With r2SCAN+D3(BJ), we obtain for 1T-VTe2 (space group P-3m1) a net magnetic moment of 0.4 μB per atom.